Simulation summary

Compound; Space group; Method; Remark; Result
Pb2(BO3)Br; P321; r2SCAN meta-GGA; -; "O-site Vzz -6.87 ×10²¹ V/m²; electric field gradient asymmetry η at the oxygen nucleus 0.31; magnitude of the O quadrupole coupling constant 4.25 MHz; O NQR frequency ν_NQR (highest line) 1.25 MHz; Br-site Vzz -0.85 ×10²¹ V/m²; electric field gradient asymmetry η at the bromine nucleus 0.00"
La2Cu3AgSn4; P-4m2; r2SCAN meta-GGA; -; "unscreened free-electron (Drude) plasma energy 4.18 eV; minimum Drude plasma frequency over polarization directions 3.73 eV; ħω of the lowest plasmon 12.70 eV; plasmonic quality factor −ε1/ε2 at 633 nm 0.05; solar absorptance αs (opaque) 42 %; T_vis of a 10 nm film 24 %"
ScCuZn11; C2/m; r2SCAN meta-GGA; -; "scandium 3d density of states at the Fermi energy per eV per scandium atom 0.90; copper 3d density of states at the Fermi energy per eV per copper atom 0.067; zinc 3d density of states at the Fermi energy per eV per zinc atom 0.007"
Ba2RhTaO6; Fm-3m; r2SCAN meta-GGA; -; "density of states effective mass for electrons 4.2 m0; effective DOS Nc (T = 300 K) 2.2e+20 cm⁻³; gap to the next-higher conduction band 0.00 eV; hole mass 2.4 m0; mh* (DOS) 12 m0; effective density of states for holes at room temperature 1.1e+21 cm⁻³"
MgV2Rh3; P4/mmm; r2SCAN meta-GGA; -; worst-axis ρ0λ 15.7 ×10⁻¹⁶ Ω m²
YSc2Zn3; P4/mmm; r2SCAN meta-GGA; -; "G 45.1 GPa; elastic modulus 113 GPa; ν 0.25; theoretical density 5.24 g cm⁻³; bulk modulus B 76.2 GPa; elastic anisotropy (universal index) 1.0"
Rh2GeSb; Pmc2_1; r2SCAN meta-GGA; -; D(EF) with spin-orbit interaction 0.15 per eV per atom
Y3Bi2Te; Immm; r2SCAN+rVV10; -; worst-axis ρ0λ 28.7 ×10⁻¹⁶ Ω m²
Cs4AgSb2Cl12; R-3m; r2SCAN+rVV10; -; "real part ε1 of the complex permittivity for 633 nm light 2.9; imaginary relative permittivity (2nk) at 633 nm 0.09"
Sr2SnTe3; Immm; HSE06 hybrid DFT; -; calculated band-gap energy 1.61 eV
LiTl2AgTe2; Ibam; r2SCAN+rVV10; -; E(VB) − E(VB−1) 0.04 eV
K3Ag2ZnF9; C2/m; r2SCAN shifted to the HSE06 gap; -; "refractive index extrapolated to infinite wavelength 4.72; high-frequency dielectric constant 22.3; n(589 nm) 0.23; optical anisotropy Δn in the long-wavelength limit 1.577; optical anisotropy Δn (589 nm) 0.160; energy at which direct absorption first reaches 1 per micrometre 0.21 eV"
Sr3Pt3Cu; C2/m; r2SCAN meta-GGA; -; "Cu-site Vzz 5.21 ×10²¹ V/m²; electric field gradient asymmetry η at the copper nucleus 0.16; magnitude of the Cu quadrupole coupling constant 27.7 MHz; Cu NQR frequency ν_NQR (highest line) 13.9 MHz"
Ca3Ag2Au4; C2/m; r2SCAN meta-GGA; -; "C44 13.9 GPa; C55 24.9 GPa; C66 20.2 GPa; C15 -11.1 GPa; C25 -25.8 GPa; C35 -12.4 GPa"
SrRuZn3; Pm-3m; r2SCAN meta-GGA; -; volume per atom 22.0 A^3/atom
Li2Co3F8; C2/m; r2SCAN+U; -; "effective density of states for holes at room temperature 9.4e+20 cm⁻³; separation of the two highest valence bands in the VBM spin channel 0.03 eV; depth of the opposite-spin valence-band top below the VBM 0.74 eV"
La8Co2Pd3; C2/m; r2SCAN meta-GGA; -; E_f -0.32 eV per atom
TiV4; P4_2/mnm; r2SCAN meta-GGA; -; "average Bader volume of Ti 12.4 Å3; average Bader volume of V 14.7 Å3"
MgV2O4; Pbcm; r2SCAN+U; -; "electron effective mass along the c axis 4.1 m0; electron m* (∥ a) 7.6 m0; electron mass parallel to the b-axis 11 m0"
Li2MgHfSe4; P2/m; HSE06 hybrid DFT; -; "calculated Eg (direct) 1.53 eV; calculated fundamental gap including spin–orbit effects 1.38 eV; calculated Eg^dir (with SOC) 1.38 eV"
Sr5Fe4WO15; C2/m; r2SCAN+U; -; "m* of holes at 5° from the a-axis 0.48 m0; hole mass along the b-axis 1.2 m0; hole effective mass at 5 degrees from the direction perpendicular to the ab plane 3.1 m0"
La2NiZn5; Cmcm; r2SCAN meta-GGA; -; "real part ε1 of the complex permittivity for 633 nm light -8.2; imaginary relative permittivity (2nk) at 633 nm 17"
K2MgS2; Ibam; r2SCAN+rVV10; -; "average Bader volume of K 22.6 Å3; average Bader volume of Mg 6.0 Å3; average Bader volume of S 42.2 Å3"
BaIrSi; Cmce; r2SCAN meta-GGA; metallic, and in good metals electrons carry most of the heat; "ratio of bulk modulus to shear modulus 3.09; longitudinal wave velocity 3.85 km s⁻¹; transverse acoustic velocity 1.83 km s⁻¹; mean acoustic wave velocity 2.06 km s⁻¹; TD 206 K; minimal lattice thermal conductivity (k_min) 0.47 W/(m K)"
TaMoC; C2/m; r2SCAN meta-GGA; -; "reflectivity at 450 nm 49 %; reflectivity at 550 nm 52 %; reflectivity at 633 nm 54 %; reflectivity at 650 nm 55 %"
ZrNiGe2; P4/nmm; r2SCAN meta-GGA; -; "interband imaginary permittivity ε″ at 3 eV 16; interband imaginary permittivity ε″ at 5 eV 11"
KCu(HSeO3)2Br; P2/c; r2SCAN meta-GGA; -; magnetic moment 0.00 μB per atom
RhIn6Bi2; P-62m; r2SCAN+rVV10; -; g(EF) 0.40 per eV per atom
La3Ni2Ag4; C2/m; r2SCAN meta-GGA; -; "interband imaginary permittivity ε″ at 3 eV 9.4; interband imaginary permittivity ε″ at 5 eV 4.6"
ScV2B6; P6/mmm; r2SCAN meta-GGA; -; compression modulus 220 GPa
Ca2NiAl4Si2; I4/mmm; r2SCAN meta-GGA; -; "nickel 3d occupation number per atom 8.9; normalized first moment of the occupied Ni 3d projected density of states about EF -2.93 eV; aluminum 3p occupation number per atom 2.2; normalized first moment of the occupied Al 3p projected density of states about EF -4.30 eV; silicon 3p occupation number per atom 3.6; normalized first moment of the occupied Si 3p projected density of states about EF -2.97 eV"
ordered YGe0.25Si0.75; Pmm2; r2SCAN meta-GGA; -; "first-neighbor distance r(Si–Si) 2.51 Å; nearest-neighbour Ge–Si distance 2.57 Å; nearest-neighbour Y–Ge distance 2.96 Å; nearest-neighbour Y–Si distance 2.96 Å"